DFT results

Calculations on a two-dimensional crystal of ordered CdI<sub>1.5</sub>Cl<sub>0.5</sub> [R-3m] (3-layer stack) with r²SCAN+D3(BJ) yield an effective mass of electrons of 0.43 m₀.

With DFT-PBEsol, we obtain for InAl<sub>2</sub>Sc<sub>4</sub>YN<sub>8</sub> [Pm] an effective mass of electrons of 0.33 m₀.

With DFT-PBE, we obtain for NbScSrBaO<sub>6</sub> [P4/nmm] (remark: doubtful) an effective mass of electrons of 0.44 m₀.

Calculations on a sheet of InTe [R3m] (3 layers) with DFT (LDA) yield an effective mass of electrons of 0.10 m₀.

With PBE+D3(BJ), we obtain for Sn4SeS7 [P3m1] an effective mass of electrons of 0.39 m₀.

Calculations on MgVPO6 [Cm] with DFT-r2SCAN (remark: doubtful) yield an effective mass of electrons of 2.68 m₀.

Calculations on ordered ZnSe<sub>0.5</sub>Te<sub>0.5</sub> [P3m1] with DFT-PBEsol yield an effective mass of electrons of 0.09 m₀.

With DFT-PBEsol, we obtain for Zn4HfSnO8 [F-43m] an effective mass of electrons of 0.21 m₀.

With rev-vdW-DF2, we obtain for Cr3AlO4Cl4 [Amm2] an effective mass of electrons of 1.58 m₀.

With PBE+D3(BJ), we obtain for Al<sub>3</sub>In<sub>2</sub>P<sub>2</sub>As<sub>3</sub> [R3m] an effective mass of electrons of 0.36 m₀.

With DFT-PBEsol, we obtain for ordered Sn<sub>0.5</sub>Si<sub>0.5</sub>O<sub>2</sub> [C222<sub>1</sub>] an effective mass of electrons of 0.54 m₀.

With revTPSS, we obtain for a two-dimensional crystal of Ga<sub>2</sub>AlIn<sub>3</sub>Se<sub>6</sub> an effective mass of electrons of 0.19 m₀.

Calculations on Al<sub>2</sub>BiGa<sub>5</sub>O<sub>12</sub> [R3] with DFT-r2SCAN yield an effective mass of electrons of 0.48 m₀.

With DFT-PBEsol, we obtain for LaLu5ScAlO12 [Cm] an effective mass of electrons of 0.43 m₀.

With r²SCAN+D3(BJ), we obtain for a two-dimensional crystal of ordered SnS<sub>0.5</sub>Se<sub>1.5</sub> [P2<sub>1</sub>/m] (1-layer) (remark: doubtful) an effective mass of electrons of 0.33 m₀.

Calculations on Sn<sub>2</sub>Ge<sub>2</sub>S<sub>3</sub>Te [Pm] with rev-vdW-DF2 yield an effective mass of electrons of 0.38 m₀.